- HF-mediated Si–O bond hydrolysis in Si(OSiH3)2(OH)–OSiH3 (SiO2 cluster model) in water, 3 further explicit waters, etchant at 1 mol/L, associative path: PBE0-D3(BJ)/SMD//B3LYP-D4 (remark: this method missed its lab check) Gibbs energy of the reactant complex relative to the separated reactants (25 °C) 24.2 kJ/mol, Gibbs energy of the first transition state relative to the separated reactants (Si-O forms, 25 °C) 67.7 kJ/mol, Gibbs energy of the intermediate relative to the separated reactants (adduct, 25 °C) 63.0 kJ/mol, Gibbs energy of the second transition state relative to the separated reactants (Si-O breaks and 2 H transfers, 25 °C) 85.3 kJ/mol, Gibbs energy of the product complex relative to the separated reactants (25 °C) 37.2 kJ/mol
- the aqueous cleavage of the Si-N bond of SiH(NH2)2-NHSiH3 (a cluster model of hydrogen-rich nitride or polysilazane) by water, 3 further explicit waters, in pure water, associative path: r2SCAN-D4/SMD//B3LYP-D4 (remark: this method missed its lab check) Gibbs energy of the reactant complex relative to the separated reactants (25 °C) 6.4 kJ/mol, Gibbs energy of the first transition state relative to the separated reactants (Si-O forms, 25 °C) 62.4 kJ/mol, Gibbs energy of the first intermediate relative to the separated reactants (adduct, 25 °C) -20.2 kJ/mol, Gibbs energy of the second transition state relative to the separated reactants (H transfer, 25 °C) 4.9 kJ/mol, Gibbs energy of the second intermediate relative to the separated reactants (adduct, 25 °C) 7.9 kJ/mol, Gibbs energy of the third intermediate relative to the separated reactants (adduct, 25 °C) -2.1 kJ/mol
- the aqueous cleavage of the Ge-Ge bond of GeH2F-GeH3 (a cluster model of germanium) by water, 3 further explicit waters, in pure water, associative path: PBE0-D3(BJ)/SMD//B3LYP-D4 (remark: this method missed its lab check) Gibbs energy of the reactant complex relative to the separated reactants (25 °C) 23.0 kJ/mol, Gibbs energy of the first intermediate relative to the separated reactants (adduct, 25 °C) 78.3 kJ/mol, Gibbs energy of the second transition state relative to the separated reactants (Ge-Ge breaks, 25 °C) 144.8 kJ/mol, Gibbs energy of the second intermediate relative to the separated reactants (with the bond broken and a new group on the center, 25 °C) 132.9 kJ/mol, Gibbs energy of the product complex relative to the separated reactants (25 °C) 21.5 kJ/mol
- the aqueous oxidation of the Si-H bond of Si(OSiH3)3-H (a cluster model of silicon's native oxide) by H2O2 with H3O⁺, 3 further explicit waters, etchant at 1 mol/L, its parts already together, multistep oxidation: ωB97M-V/C-PCM//B3LYP-D4 (remark: this method missed its lab check) Gibbs energy of the reactant complex relative to the separated reactants (25 °C) 26.5 kJ/mol, Gibbs energy of the first transition state relative to the separated reactants (Si-O forms and 2 H transfers, 25 °C) 91.5 kJ/mol, Gibbs energy of the intermediate relative to the separated reactants (adduct, 25 °C) 76.0 kJ/mol, Gibbs energy of the second transition state relative to the separated reactants (H-O forms, Si-H breaks, O-O breaks and 2 H transfers, 25 °C) 123.8 kJ/mol, Gibbs energy of the product complex relative to the separated reactants (25 °C) -440.6 kJ/mol
- aqueous oxidation of the Si-H bond of Si(OSiH3)(SiH3)2-H (a cluster model of silicon's native oxide) by HO2⁻, 3 further explicit waters, etchant at 1 mol/L, multistep oxidation: PBE0-D3(BJ)/SMD//B3LYP-D4 (remark: this method missed its lab check) Gibbs energy of the reactant complex relative to the separated reactants (25 °C) 22.3 kJ/mol, Gibbs energy of the intermediate relative to the separated reactants (adduct, 25 °C) 2.6 kJ/mol, Gibbs energy of the second transition state relative to the separated reactants (H-O forms, Si-H breaks and O-O breaks, 25 °C) 43.2 kJ/mol, Gibbs energy of the product complex relative to the separated reactants (25 °C) -443.5 kJ/mol
- the aqueous cleavage of the Si-O bond of SiH3-OH by HF, 3 further explicit waters, etchant at 1 mol/L, associative path: ωB97M-V/SMD//B3LYP-D4 (remark: this method missed its lab check) Gibbs energy of the reactant complex relative to the separated reactants (25 °C) 17.7 kJ/mol, Gibbs energy of the first intermediate relative to the separated reactants (adduct, 25 °C) 54.6 kJ/mol, Gibbs energy of the second intermediate relative to the separated reactants (adduct, 25 °C) 7.7 kJ/mol, Gibbs energy of the product complex relative to the separated reactants (25 °C) 6.6 kJ/mol
- reaction in which water breaks the Si-H bond of aqueous Si(OH)3-H, 3 further explicit waters, in pure water, associative path: r2SCAN-D4/SMD//B3LYP-D4 (remark: this method missed its lab check) Gibbs energy of the reactant complex relative to the separated reactants (25 °C) 5.3 kJ/mol, Gibbs energy of the first transition state relative to the separated reactants (Si-O forms and 2 H transfers, 25 °C) 71.8 kJ/mol, Gibbs energy of the intermediate relative to the separated reactants (adduct, 25 °C) 73.2 kJ/mol, Gibbs energy of the second transition state relative to the separated reactants (Si-H breaks and H transfer, 25 °C) 80.7 kJ/mol, Gibbs energy of the product complex relative to the separated reactants (25 °C) -79.3 kJ/mol
- HF-mediated Si–N bond cleavage in the Si(OH)3-NHSi(OH)3 cluster model of SiN_x in water, 3 further explicit waters, etchant at 1 mol/L, associative path: r2SCAN-D4/SMD//B3LYP-D4 (remark: this method missed its lab check) Gibbs energy of the reactant complex relative to the separated reactants (25 °C) 8.8 kJ/mol, Gibbs energy of the first transition state relative to the separated reactants (Si-F forms, 25 °C) 35.1 kJ/mol, Gibbs energy of the intermediate relative to the separated reactants (adduct, 25 °C) -19.0 kJ/mol, Gibbs energy of the second transition state relative to the separated reactants (Si-N breaks, 25 °C) -11.2 kJ/mol, Gibbs energy of the product complex relative to the separated reactants (25 °C) -50.8 kJ/mol
- the aqueous cleavage of the Si-H bond of Si(OSiH3)3-H (a cluster model of silicon's native oxide) by water (helped by H3PO4), 3 further explicit waters, etchant at 1 mol/L, associative path: LC-ωPBE-D3(BJ)/SMD//B3LYP-D4 (remark: this method missed its lab check) Gibbs energy of the reactant complex relative to the separated reactants (25 °C) 34.6 kJ/mol, Gibbs energy of the intermediate relative to the separated reactants (adduct, 25 °C) 79.5 kJ/mol, Gibbs energy of the second transition state relative to the separated reactants (Si-H breaks and 2 H transfers, 25 °C) 108.3 kJ/mol, Gibbs energy of the product complex relative to the separated reactants (25 °C) -56.2 kJ/mol
- EDA-assisted Si–Si hydrolysis step in aqueous silicon etching (cluster model Si(SiH3)2(OH)-SiH3), 3 further explicit waters, etchant at 1 mol/L, associative path: PBE0-D3(BJ)/SMD//B3LYP-D4 (remark: this method missed its lab check) Gibbs energy of the reactant complex relative to the separated reactants (25 °C) -5.1 kJ/mol, Gibbs energy of the first transition state relative to the separated reactants (Si-O forms and H transfer, 25 °C) 40.1 kJ/mol, Gibbs energy of the first intermediate relative to the separated reactants (adduct, 25 °C) 28.9 kJ/mol, Gibbs energy of the second transition state relative to the separated reactants (Si-Si breaks and H transfer, 25 °C) 38.9 kJ/mol, Gibbs energy of the second intermediate relative to the separated reactants (with the bond broken and a new group on the center, 25 °C) 19.9 kJ/mol, Gibbs energy of the third transition state relative to the separated reactants (H transfer, 25 °C) 25.7 kJ/mol
- B–O cleavage of [B(OH)F2-OSiH3]⁻(aq) by OH⁻(aq) (borosilicate glass cluster model), 3 further explicit waters, etchant at 1 mol/L, dissociative path: DLPNO-CCSD(T)/CBS//B3LYP-D4 plus ωB97M-V/SMD solvation (remark: this method missed its lab check; continuum solvation is poor at so high a charge) Gibbs energy of the reactant complex relative to the separated reactants (25 °C) 33.1 kJ/mol, Gibbs energy of the first transition state relative to the separated reactants (B-O breaks, 25 °C) 92.2 kJ/mol, Gibbs energy of the intermediate relative to the separated reactants (with the bond broken and nothing in its place, 25 °C) 68.3 kJ/mol, Gibbs energy of the second transition state relative to the separated reactants (B-O forms and H transfer, 25 °C) 95.0 kJ/mol, Gibbs energy of the product complex relative to the separated reactants (25 °C) 11.2 kJ/mol
- reaction of OH⁻(aq) with the low-k SiOCH model cluster Si(CH3)(OH)2-OSi(OH)3 that cleaves the Si–O bond, 3 further explicit waters, etchant at 1 mol/L, associative path: ωB97M-V/SMD//B3LYP-D4 (remark: this method missed its lab check) Gibbs energy of the reactant complex relative to the separated reactants (25 °C) -21.0 kJ/mol, Gibbs energy of the first transition state relative to the separated reactants (Si-O forms and H transfer, 25 °C) 37.9 kJ/mol, Gibbs energy of the intermediate relative to the separated reactants (adduct, 25 °C) 17.8 kJ/mol, Gibbs energy of the second transition state relative to the separated reactants (Si-O breaks, 25 °C) 32.6 kJ/mol, Gibbs energy of the product complex relative to the separated reactants (25 °C) -8.3 kJ/mol
- aqueous Ge–H oxidation of GeH3-H with HO2⁻ as the oxidizing agent, 3 further explicit waters, etchant at 1 mol/L, one-step oxidation: ωB97M-V/SMD//B3LYP-D4 (remark: this method missed its lab check) Gibbs energy of the reactant complex relative to the separated reactants (25 °C) 17.1 kJ/mol, Gibbs energy of the product complex relative to the separated reactants (25 °C) -339.1 kJ/mol
- aqueous Si-O scission with HF2⁻ as the etching species (Si(OH)F2-OSiH3 cluster for SiO2), 1 further explicit water, etchant at 1 mol/L, associative path: PBE0-D3(BJ)/SMD//B3LYP-D4 (remark: this method missed its lab check; with so few waters the separated reactants lie too high, so the etchant seems too reactive) Gibbs energy of the reactant complex relative to the separated reactants (25 °C) 9.8 kJ/mol, Gibbs energy of the first transition state relative to the separated reactants (Si-F forms and H transfer, 25 °C) 23.5 kJ/mol, Gibbs energy of the intermediate relative to the separated reactants (adduct, 25 °C) -3.4 kJ/mol, Gibbs energy of the second transition state relative to the separated reactants (Si-O breaks and H transfer, 25 °C) 34.7 kJ/mol, Gibbs energy of the product complex relative to the separated reactants (25 °C) -16.3 kJ/mol
- the aqueous cleavage of the Si-Si bond of Si(OH)3-SiH3 (a cluster model of silicon) by HF2⁻, 1 further explicit water, etchant at 1 mol/L, associative path: PBE0-D3(BJ)/SMD//B3LYP-D4 (remark: this method missed its lab check; with so few waters the separated reactants lie too high, so the etchant seems too reactive) Gibbs energy of the reactant complex relative to the separated reactants (25 °C) 2.5 kJ/mol, Gibbs energy of the first transition state relative to the separated reactants (Si-F forms, 25 °C) 47.3 kJ/mol, Gibbs energy of the intermediate relative to the separated reactants (adduct, 25 °C) 27.5 kJ/mol, Gibbs energy of the second transition state relative to the separated reactants (Si-Si breaks and 3 H transfers, 25 °C) 55.2 kJ/mol, Gibbs energy of the product complex relative to the separated reactants (25 °C) -89.0 kJ/mol
- hydrolytic Si-O cleavage of SiF3-OB(OH)2 (a cluster representing borosilicate glass) by aqueous acid (H3O⁺), 3 further explicit waters, etchant at 1 mol/L, associative path: ωB97M-V/C-PCM//B3LYP-D4 (remark: this method missed its lab check; probably too high, as the hydronium must stay beside the bond) Gibbs energy of the reactant complex relative to the separated reactants (25 °C) 43.5 kJ/mol, Gibbs energy of the first intermediate relative to the separated reactants (adduct, 25 °C) 51.0 kJ/mol, Gibbs energy of the second transition state relative to the separated reactants (Si-O forms, 25 °C) 80.5 kJ/mol, Gibbs energy of the second intermediate relative to the separated reactants (adduct, 25 °C) 64.9 kJ/mol, Gibbs energy of the third intermediate relative to the separated reactants (adduct, 25 °C) 62.8 kJ/mol, Gibbs energy of the fourth transition state relative to the separated reactants (Si-O breaks and H transfer, 25 °C) 78.0 kJ/mol